{"formula": "isolated Ti atom dissolved interstitially in an amorphous Si-rich SiN:H dielectric (H atomic fraction 13%)", "case": "+1 charge state, Fermi level at the middle of the gap, averaged over supercells using the most stable site in each", "xc": "r²SCAN+rVV10 on r²SCAN geometries", "remark": "not checked against measurements; the glass is a bond-switching model", "solution energy (against bulk Ti) [eV]": 0.51, "solution energy (against a free Ti atom) [eV]": -4.37}
{"formula": "an extra Ir atom in amorphous SiO2 with one OH group to six Si", "case": "charge +3, Fermi level at mid-gap, mean over cells' lowest sites", "xc": "r²SCAN+rVV10 on r²SCAN geometries", "remark": "not checked against measurements; the glass is a bond-switching model", "solution energy (against bulk Ir) [eV]": 10.47, "solution energy (against a free Ir atom) [eV]": 2.89}
{"formula": "ruthenium monosilicide", "sg": "Pm-3m, no. 221", "case": "Mo interstitial", "xc": "PBEsol on r²SCAN geometries", "remark": "not checked against measurements; it pushes an atom of Ru off its site", "solution energy (against bulk Mo) [eV]": 7.79}
{"formula": "Ti2AlC (titanium aluminum carbide)", "sg": "P6_3/mmc, no. 194", "case": "F interstitial, lowest-energy site, F coordinated by 3 Al and 2 Ti, relative to gas-phase F2", "xc": "r²SCAN+rVV10 on rescaled r²SCAN geometries", "remark": "not checked against measurements", "solution energy (without zero-point energy) [eV]": -3.32, "solution energy (with zero-point energy from r2SCAN) [eV]": -3.31}
{"formula": "V2AlC", "sg": "P63/mmc", "case": "B trapped at a vacancy of V, B next to 3 C, including the vacancy's formation, B taken from α-rhombohedral B, removed V referred to the pure element", "xc": "r²SCAN+rVV10 on rescaled r²SCAN geometries", "remark": "not checked against measurements", "solution energy (without zero-point energy) [eV]": 3.79}
{"formula": "Ti2CN", "sg": "I4_1/amd, no. 141", "case": "Ge substituting for Ti, alloy with an ordered atomic arrangement", "xc": "r2SCAN meta-GGA", "remark": "not checked against measurements", "solution energy (against bulk Ge and bulk Ti) [eV]": 5.92}
{"formula": "tantalum mononitride", "sg": "P-62m, no. 189", "case": "P bound to the Ta vacancy, energetically preferred inequivalent Ta site, P surrounded by 3 N, with vacancy formation, μ(P) set by PH3 giving off H2, removed Ta relative to the element", "xc": "r2SCAN meta-GGA", "remark": "not checked against measurements", "solution energy (without zero-point energy) [eV]": 4.37, "solution energy (with zero-point energy) [eV]": 4.20}
{"formula": "hafnium", "sg": "P6_3/mmc, no. 194", "case": "substitutional Ta dopant", "xc": "RPBE on r²SCAN geometries", "remark": "not checked against measurements", "solution energy (against bulk Ta) [eV]": 0.59}
{"formula": "interstitial Ni atom in normal-density a-SiO2 generated by bond switching", "case": "+1 charge state, Fermi level at the middle of the gap, averaged over supercells using the most stable site in each", "xc": "PBEsol on r²SCAN geometries", "remark": "not checked against measurements; the glass is a bond-switching model", "solution energy (against bulk Ni) [eV]": 2.97, "solution energy (against a free Ni atom) [eV]": -2.49}
{"formula": "Nb4N3", "sg": "I4/mmm", "case": "Sn on Nb's site, the lowest of the inequivalent sites, rich limits set by the pure elements or spontaneous vacancies, ignoring other compounds", "xc": "optB86b-vdW on r²SCAN geometries", "remark": "not checked against measurements", "solution energy (Nb-rich, Sn from bulk Sn) [eV]": 4.28, "solution energy (N-rich, Sn from bulk Sn) [eV]": 2.27}
{"formula": "OsAl", "sg": "Pm-3m", "case": "Rh on Al's site, rich limits set by the pure elements or spontaneous vacancies, ignoring other compounds", "xc": "PBEsol on r²SCAN geometries", "remark": "not checked against measurements", "solution energy (Os-rich, Rh from bulk Rh) [eV]": 1.20, "solution energy (Al-rich, Rh from bulk Rh) [eV]": 1.91}
{"formula": "aluminum", "sg": "Fm-3m, no. 225", "case": "S interstitial, lowest-energy site, S coordinated by 4 Al, relative to gas-phase S2", "xc": "r²SCAN+rVV10 on rescaled r²SCAN geometries", "remark": "not checked against measurements", "solution energy (without zero-point energy) [eV]": 1.34, "solution energy (with zero-point energy from r2SCAN) [eV]": 1.38}
{"formula": "ScAl intermetallic", "sg": "Pm-3m, no. 221", "case": "Be substituting for Sc, chemical potentials bounded by the elemental phases or spontaneous vacancy formation, competing compounds not considered", "xc": "PBEsol on r²SCAN geometries", "remark": "not checked against measurements; may not be converged with the cell's size", "solution energy (Sc-rich, Be from bulk Be) [eV]": 1.68, "solution energy (Al-rich, Be from bulk Be) [eV]": 0.75}
{"formula": "divanadium nitride", "sg": "P-31m, no. 162", "case": "F bound to the N vacancy, most favorable of the nonequivalent N sites, F in 6-fold V coordination, counting the cost of creating the vacancy, chemical potentials of F from gaseous F2 and of N from its elemental phase", "xc": "r²SCAN+rVV10 on rescaled r²SCAN geometries", "remark": "not checked against measurements", "solution energy (without zero-point energy) [eV]": 1.99, "solution energy (with zero-point energy from r2SCAN) [eV]": 2.02}
{"formula": "trimolybdenum silicide", "sg": "Pm-3n, no. 223", "case": "Al substituting for Mo, chemical potentials bounded by the elemental phases or spontaneous vacancy formation, competing compounds not considered", "xc": "RPBE on r²SCAN geometries", "remark": "not checked against measurements", "solution energy (Mo-rich, Al from bulk Al) [eV]": 0.90, "solution energy (Si-rich, Al from bulk Al) [eV]": 0.49}
{"formula": "titanium trialuminide", "sg": "I4/mmm, no. 139", "case": "Re substituting for Al, lowest of the nonequivalent sites, elemental-reference or zero-vacancy-energy bounds for the rich limits, equilibrium with other compounds disregarded", "xc": "r2SCAN meta-GGA", "remark": "not checked against measurements", "solution energy (Ti-rich, Re from bulk Re) [eV]": 0.32, "solution energy (Al-rich, Re from bulk Re) [eV]": 0.90}